Computed values

* Be1 S3 Te1 Zn3 (R3m, no. 160): PET-MAD-S 1.6 (machine-learned potential) Hill shear modulus 35.75 GPa, E_VRH 91.57 GPa, elastic stiffness c11 123.7 GPa, elastic stiffness c12 43.34 GPa, elastic stiffness c13 39.45 GPa, elastic stiffness c33 134.2 GPa